PBEsol on r2SCAN geometries gives W substituted at the Cu position in non-crystalline Cu50Zr50 (unweighted average over sites) (remark: the same calculation in r2SCAN missed its lab check; a learned potential made the glass; some hops differ from the host atom's; only 1 site gave a value; sites were chosen for an easy hop of the host's atom) a vacancy-assisted diffusion activation energy measured from the Cu self-diffusion value (difference of migration barriers, less the binding to the vacancy) of -0.44 eV.